DFT results

According to r2SCAN+rVV10, a (100) slab of CdZnSi₂As₄ in I4̄ has a surface energy of 0.91 J/m2.